Calculated properties

Q: What does PBE give for Na substituting for Zr (site 2 of 2) in Zr3Ta2C5 (C2/m) (substitution level 1/9)?
A: The electronic density of states near the Fermi level (within about 0.4 eV) is 0.212 states/eV per atom.

Q: What does PET-MAD-S 1.6 (machine-learned potential) give for InGa2Sb3 (Imm2)?
A: The bulk modulus is 45 GPa.

Task: estimate the SCAN result for the (110) surface of stishovite (SiO2) (P42/mnm) (14.8 Å film) (remark: doubtful: it includes the strain energy of another functional's geometry).
Answer: surface energy γ 1.50 J/m^2
Measurements on SiO2 (amorphous) find a mean surface energy of 0.259 J/m² (296 K, surface enthalpy, dried precipitated silica gel, heat of solution calorimetry).

Q: What does PBE+D3(BJ) give for the ordered Sn0.5Si0.5O2(110) surface (I4_1/amd) (d_slab = 7.0 Å)?
A: The electron affinity is 6.17 eV.